Within PBEsol, AuPd (No. 166) (+2.4% (0001) biaxial strain, out-of-plane dimension fixed) is found to have a mean nearest-neighbour distance of 2.830 Å, a smallest first-neighbour distance of palladium of 2.830 Å and a first-shell Pd bond distance (max.) of 2.885 Å.
CrMoN4W2 (No. 164) (uniaxial strain ∥ [11-20]: +1.5%, transverse dimensions constant) was studied in PBEsol (remark: doubtful), where its mean nearest-neighbour distance equals 2.121 Å, its smallest first-neighbour distance of chromium equals 2.087 Å and its first-shell Cr bond distance (max.) equals 2.095 Å.
ordered Sn0.5Ge0.5S0.25Se0.75 (No. 6) (+1.5% [001]/[100] shear strain) was studied in r²SCAN+rVV10, where its mean nearest-neighbour distance equals 2.582 Å, its smallest first-neighbour distance of selenium equals 2.525 Å and its first-shell Se bond distance (max.) equals 2.802 Å.
GeO4Ti (No. 164) (uniaxial strain ∥ [11-20]: +2.25%, transverse dimensions constant) was studied in PBEsol, where its mean nearest-neighbour distance equals 1.766 Å, its smallest first-neighbour distance of germanium equals 1.747 Å and its first-shell Ge bond distance (max.) equals 1.760 Å.
Within PBEsol, Co2Ga2Hf (No. 139) (cell parameters taken from Co2HfSi2) is found to have a mean nearest-neighbour distance of 2.350 Å and an average distance from the Ga site to its 5 nearest neighbors of 2.235 Å.
CHf2Mo2N (No. 65) (+3% (010) biaxial strain, out-of-plane dimension fixed) was studied in PBEsol, where its mean nearest-neighbour distance equals 2.176 Å, its smallest first-neighbour distance of molybdenum equals 2.147 Å and its first-shell Mo bond distance (max.) equals 2.161 Å.
Within PBEsol, ordered In0.5Ga0.5P0.5As0.5 (No. 156) (+1% (11-20) biaxial strain, out-of-plane dimension fixed) is found to have a mean nearest-neighbour distance of 2.446 Å, a smallest first-neighbour distance of arsenic of 2.495 Å and a first-shell As bond distance (max.) of 2.658 Å.
Within PBEsol, a sheet of TiSnSe4 (+0.75% biaxial strain in its plane) is found to have a mean nearest-neighbour distance of 2.587 Å, a vertical distance between the top and bottom atoms of 3.118 Å, a smallest first-neighbour distance of selenium of 2.565 Å and a first-shell Se bond distance (max.) of 2.746 Å.
Within PBEsol, a sheet of WMoTe4 (+2.4% biaxial strain in its plane) is found to have a mean nearest-neighbour distance of 2.722 Å, a vertical distance between the top and bottom atoms of 3.549 Å, a smallest first-neighbour distance of tellurium of 2.721 Å and a first-shell Te bond distance (max.) of 2.725 Å.
Within PBE, A15 V3Pb (Pm-3n) (+1.6% uniaxial strain along [111], other dimensions held) is found to have a mean nearest-neighbour distance of 2.598 Å, a smallest first-neighbour distance of vanadium of 2.524 Å and a first-shell V bond distance (max.) of 3.132 Å.
Ge3N4 (No. 159) (+4.5% (0001) biaxial strain, out-of-plane dimension fixed) was studied in LDA, where its mean nearest-neighbour distance equals 1.875 Å, its smallest first-neighbour distance of germanium equals 1.868 Å and its first-shell Ge bond distance (max.) equals 1.902 Å.
MgMnS2 (No. 12) (+0.75% [001]/[010] shear strain) was studied in PBE, where its mean nearest-neighbour distance equals 2.442 Å, its smallest first-neighbour distance of manganese equals 2.398 Å and its first-shell Mn bond distance (max.) equals 2.570 Å.